Computed values

Task: estimate the r2SCAN meta-GGA result for Ni$_{2}$SrZn$_{2}$ (#70).
Answer: volume-normalized absorption cross section of a small nanosphere in water (400–700 nm) 21 μm²/μm³ and volume-normalized absorption cross section of a small nanosphere in water (700–1350 nm) 5.2 μm²/μm³

Q: What does r2SCAN+rVV10 give for AsBi$_{3}$Te$_{4}$Y$_{8}$ (#166)?
A: The volume-normalized absorption cross section of a small nanosphere in water (400–700 nm) is 11 μm²/μm³ and the volume-normalized absorption cross section of a small nanosphere in water (700–1350 nm) is 15 μm²/μm³.